Calculated properties

Ti3N [R-3c] by HISS => calculated bandgap energy 0.00 eV
CdLaAuGa [F-43m] by WC (remark: doubtful) => ⟨vF⟩ 8.387 10⁵ m/s